Calculations on HfZr₂SiO₈ (Pmm2) with DFT (PBE) yield a lowest optical phonon at the zone centre (negative if imaginary) of -235.3 cm⁻¹.

Calculations on Ta2WCo9 (P-3m1) with SevenNet-l3i5 (machine-learned potential) yield a lowest optical phonon at the zone centre (negative if imaginary) of 71.79 cm⁻¹.

With PET-OMat-S (machine-learned potential), we obtain for AuInSn₂ (P3̄m1) a lowest optical phonon at the zone centre (negative if imaginary) of 38.54 cm⁻¹.

Calculations on rock-salt SrTe (Fm3̄m) (+1.6% biaxial strain in the (001) plane) with MACE-MPA-0 (machine-learned potential) yield a lowest optical phonon at the zone centre (negative if imaginary) of 96.29 cm⁻¹.

Calculations on Y₃InAlN₅ (Cm) with PET-OMat-S (machine-learned potential) yield a lowest optical phonon at the zone centre (negative if imaginary) of -268.1 cm⁻¹.

With PET-OMat-S (machine-learned potential), we obtain for TaWMo₂N₄ (P3m1) a lowest optical phonon at the zone centre (negative if imaginary) of 95.47 cm⁻¹.

Calculations on ordered Sc₀.₅In₀.₅N (P4/mmm) (+2.4% uniaxial strain along [110]) with PET-OMat-S (machine-learned potential) yield a lowest optical phonon at the zone centre (negative if imaginary) of 59.93 cm⁻¹.

Calculations on Li₅NbO₅ (C2/m) with SevenNet-l3i5 (machine-learned potential) yield a lowest optical phonon at the zone centre (negative if imaginary) of -40.54 cm⁻¹.

Calculations on Sc₃AlGaN₅ (Cm) with PET-OMat-S (machine-learned potential) yield a lowest optical phonon at the zone centre (negative if imaginary) of 73.14 cm⁻¹.

Calculations on half-Heusler LiAlGe with r2SCAN meta-GGA yield a lowest optical phonon at the zone centre (negative if imaginary) of 297.8 cm⁻¹.

Calculations on Cu3Au-type Pt₃Sn with PET-OMAD-S (machine-learned potential) yield a lowest optical phonon at the zone centre (negative if imaginary) of 92.20 cm⁻¹.

With SevenNet-l3i5 (machine-learned potential), we obtain for Nb₃Mo₃PtAl (R3) a lowest optical phonon at the zone centre (negative if imaginary) of 95.93 cm⁻¹.

With DFT (PBEsol), we obtain for ordered Sn₀.₅Si₀.₅O₂ (F4̄3m) a lowest optical phonon at the zone centre (negative if imaginary) of -122.2 cm⁻¹.

Calculations on AgCoO₂ (R3̄m) (+4.5% shear strain between [0001] and [11-20]) with r2SCAN meta-GGA yield a lowest optical phonon at the zone centre (negative if imaginary) of 86.75 cm⁻¹.

Calculations on Nb₆HgSn (Pm3̄) with MACE-MPA-0 (machine-learned potential) yield a lowest optical phonon at the zone centre (negative if imaginary) of 73.93 cm⁻¹.

With DFT (PBEsol), we obtain for Sc₂GaN₃ (P3̄m1) (+0.5% biaxial strain in the (0001) plane) a lowest optical phonon at the zone centre (negative if imaginary) of 117.0 cm⁻¹, a mean electronic relative permittivity of 9.716 and a long-wavelength refractive index (mean over directions) of 3.117.

With DFT (PBE), we obtain for zinc-blende ZnO (+1% biaxial strain in the (111) plane) a lowest optical phonon at the zone centre (negative if imaginary) of 352.0 cm⁻¹.

Calculations on CoFe₂Ni (Cmmm) with PET-OMat-S (machine-learned potential) yield a lowest optical phonon at the zone centre (negative if imaginary) of 106.9 cm⁻¹.

Calculations on RhCd₂ (P4/mmm) (+0.8% biaxial strain in the (001) plane) with DFT (PBEsol) yield a lowest optical phonon at the zone centre (negative if imaginary) of 80.64 cm⁻¹.

With DFT (PBE), we obtain for SnGe4Si7 (Cm) a lowest optical phonon at the zone centre (negative if imaginary) of 43.57 cm⁻¹.

With MACE-MPA-0 (machine-learned potential), we obtain for HfSi₃C₄ (P3m1) a lowest optical phonon at the zone centre (negative if imaginary) of 32.86 cm⁻¹.

Calculations on 4H-SiC (P63mc) with GFN1-xTB (tight binding) yield a lowest optical phonon at the zone centre (negative if imaginary) of 168.7 cm⁻¹.

With SevenNet-l3i5 (machine-learned potential), we obtain for MgSnN₂ (P3m1) a lowest optical phonon at the zone centre (negative if imaginary) of 122.0 cm⁻¹.

Calculations on TiTaAl₆ (Cmmm) with EAM (force field) yield a lowest optical phonon at the zone centre (negative if imaginary) of -52.76 cm⁻¹.

With PBE+D3(BJ), we obtain for ordered Mg₀.₇₅Zn₀.₂₅O (Pm3̄m) a lowest optical phonon at the zone centre (negative if imaginary) of 169.3 cm⁻¹.

Calculations on SnGeO4 (Cmmm) (-0.75% uniaxial strain along [010]) with DFT (PBE) yield a lowest optical phonon at the zone centre (negative if imaginary) of 119.7 cm⁻¹.

Calculations on TeSMo₂O₁₂ (I4mm) with PET-OMAD-S (machine-learned potential) yield a lowest optical phonon at the zone centre (negative if imaginary) of -108.0 cm⁻¹.

With DFT (PBE), we obtain for BaCdBiF (P4/nmm) (+2% uniaxial strain along [001], other dimensions held) a lowest optical phonon at the zone centre (negative if imaginary) of 25.24 cm⁻¹.

Experimentally, LiAlO2 (phase not stated) has a refractive index of 1.6223 (at 589 nm, middle principal value). With DFT (PBE), we obtain for LiAlO2 (R3m) a lowest optical phonon at the zone centre (negative if imaginary) of 150.7 cm⁻¹, a mean electronic relative permittivity of 2.985, a long-wavelength refractive index (mean over directions) of 1.728 and a birefringence (extraordinary less ordinary index) of -0.064.

With SevenNet-0 (machine-learned potential), we obtain for a sheet of InS (on the lattice of InSe) a lowest optical phonon at the zone centre (negative if imaginary) of -37.24 cm⁻¹.

Calculations on W₂Mo (Fmmm) with PET-MAD-S 1.6 (machine-learned potential) yield a lowest optical phonon at the zone centre (negative if imaginary) of 109.4 cm⁻¹.

Calculations on BaB₆ (Pm3̄m) with r2SCAN meta-GGA yield a lowest optical phonon at the zone centre (negative if imaginary) of 195.6 cm⁻¹.